Calculated properties

Crystal & System & Theory & Distance from the Nb atom to its nearest neighbour, P (charge +2) [Å] & Displacement of the Nb atom from the lattice site (charge +2) [Å] & Distance from the Nb atom to its nearest neighbour, P (charge +1) [Å] & Displacement of the Nb atom from the lattice site (charge +1) [Å] & Distance from the Nb atom to its nearest neighbour, P (charge 0) [Å] & Displacement of the Nb atom from the lattice site (charge 0) [Å] \\
\hline
cubic AlP & Nb$_\text{Al}$ & DFT-r2SCAN & 2.41 & 0.08 & 2.44 & 0.07 & 2.46 & 0.04 \\